According to r²SCAN+D3(BJ), a sheet of HfSHBr (space group R3m) (2 layers) has a harmonic mean of the directional hole effective masses of 0.601 m_e.
At the PBEsol level, K3Ag3As2 (space group R-3m) shows a harmonic mean of the directional hole effective masses of 0.492 m_e, a Hill shear modulus of 12.02 GPa, an aggregate Young's modulus Y (VRH) of 31.36 GPa, a single-crystal elastic constant C11 of 46.42 GPa, a single-crystal elastic constant C12 of 13.66 GPa and a single-crystal elastic constant C13 of 17.69 GPa.
At the vdW-DF2 level, GaAlBAs2P (space group C2) shows a harmonic mean of the directional hole effective masses of 0.226 m_e.
At the PBEsol level, K2Ir2Te3Se (space group Cm) shows a harmonic mean of the directional hole effective masses of 0.978 m_e and a ΔH_mix relative to KIrTe2 (R-3m) and KIrSe2 (R-3m) of 17.43 meV/atom.
At the PBEsol+SOC level, La2CoAlO6 (space group R-3) shows a harmonic mean of the directional hole effective masses of 3.402 m_e.
According to LDA, a sheet of BiSeBr (space group P3m1) (4 layers) has a harmonic mean of the directional hole effective masses of 1.515 m_e.
At the r²SCAN-L level, Rb2InBiI6 (space group Fm-3m) shows a harmonic mean of the directional hole effective masses of 0.059 m_e.
At the PBEsol+U level, Mo3WOs2Te8 (space group P1) shows a harmonic mean of the directional hole effective masses of 0.489 m_e.